Ga$_{3}$PdLa$_{2}$ in Fmmm; r2SCAN+rVV10; volume 23.1 A^3/atom
CaGa2S4 in Cccm, (011) surface; r2SCAN meta-GGA; γ$_{surf}$ 0.25 J/m^2
Cu2GeTe2Se in Cmc21, temperature: 300, mass of: Ge, mass: 28.1; Boltzmann equation in r2SCAN, with Ge's mass set to 28.1 (remark: without scattering by electrons); Tr(κ$_{ph}$)/3 at T = 300 K from the phonon Boltzmann equation at the r2SCAN level, with one atomic species assigned a different mass 4.79 W m-1 K-1; lattice thermal conductivity along the most conductive direction at 300 K (BTE, r2SCAN, atomic mass of one element changed) 5.35 W m-1 K-1; smallest principal component of the lattice thermal conductivity tensor at 300 K from the Boltzmann transport equation with r²SCAN and a modified mass for one element 4.44 W m-1 K-1; ratio of κ$_{ph}$ along the most conductive direction to that along the least conductive at 300 K with one element assigned a different mass (Boltzmann transport, r²SCAN meta-GGA) 1.20; isotopically pure average lattice thermal conductivity at 300 K (r2SCAN, BTE, one element's mass changed) 4.87 W m-1 K-1; a-axis lattice thermal conductivity κ$_{lat}$ at 300 K with mass substitution on one element (r2SCAN, phonon BTE) 5.35 W m-1 K-1
Nb$_{2}$HfC in Cmmm; r2SCAN, from the optical spectrum; free-carrier plasma energy 4.11 eV
Ruddlesden–Popper Sr3Ti2O7 in I4/mmm; r2SCAN meta-GGA (remark: without LO-TO splitting); highest optical phonon frequency at Γ 689 1/cm
Cu$_{3}$KTe$_{3}$ in R-3; r2SCAN meta-GGA; shear elastic modulus 10 GPa; Young's modulus E 27 GPa
Au$_{2}$Ba$_{4}$O$_{7}$ in P2$_{1}$/c; strained cells' stresses (r2SCAN+U); longitudinal modulus used as AMSET input 135 GPa
Ta$_{4}$SiB in P4/mcc, (310)-oriented surface; r2SCAN meta-GGA; γ$_{surf}$ 3.34 J/m^2